First-principles data

Task: estimate the DFT-r2SCAN result for orthorhombic Ga₂PSb (space group #25).
Answer: total energy minus that of the P-4m2 configuration in which 33% of pairs are unlike -0.035 meV per atom